Calculated properties

Task: estimate the transition-state theory on RPBE with r2SCAN+rVV10's prefactor result for a single Sn adatom at a triangular-microfacet step edge (B step) on the (0001) face of Zn (remark: the same calculation in r2SCAN+rVV10 missed its lab check on barriers).
Answer: rate per path of descending the step by a hop (25 °C) 7.6 s⁻¹, rate per path of descending the step by a hop (100 °C) 1600 s⁻¹, rate per path of descending the step by a hop (250 °C) 680000 s⁻¹ and rate per path of descending the step by a hop (400 °C) 2e+07 s⁻¹

Task: estimate the transition-state theory on r2SCAN+rVV10 result for a single Pt adatom at a triangular-microfacet step edge (B step) on the (111) face of Ag (remark: this method missed its lab check on barriers; the adatom is metastable, as it's lower once it enters or rearranges the surface).
Answer: rate per path of descending the step by a hop (25 °C) 0.0031 s⁻¹, rate per path of descending the step by a hop (100 °C) 2.8 s⁻¹, rate per path of descending the step by a hop (250 °C) 6600 s⁻¹ and rate per path of descending the step by a hop (400 °C) 490000 s⁻¹

Task: estimate the transition-state theory on PBEsol result for a single Bi adatom at a triangular-microfacet step edge (B step) on the (111) face of Pt (remark: the same calculation in r2SCAN+rVV10 missed its lab check on barriers).
Answer: rate per path of descending the step by a hop (25 °C) 170 s⁻¹, rate per path of descending the step by a hop (100 °C) 17000 s⁻¹, rate per path of descending the step by a hop (250 °C) 3.2e+06 s⁻¹ and rate per path of descending the step by a hop (400 °C) 5.8e+07 s⁻¹

Q: What does transition-state theory on RPBE with r2SCAN+rVV10's prefactor give for a single Al adatom at a type-A step edge (square microfacet) of Os(0001) (remark: the same calculation in r2SCAN+rVV10 missed its lab check on barriers)?
A: The rate per path of descending the step by a hop (25 °C) is 6.3e+10 s⁻¹ and the rate per path of descending the step by a hop (100 °C) is 1.5e+11 s⁻¹.

Task: estimate the transition-state theory on PBEsol result for a single Ru adatom at an A step (with a square microfacet) of Hf(0001) (remark: the same calculation in r2SCAN+rVV10 missed its lab check on barriers; the prefactor is assumed, and may be tenfold off).
Answer: rate per path of descending the step by a hop (25 °C) 3700 s⁻¹, rate per path of descending the step by a hop (100 °C) 230000 s⁻¹, rate per path of descending the step by a hop (250 °C) 2.6e+07 s⁻¹ and rate per path of descending the step by a hop (400 °C) 3.5e+08 s⁻¹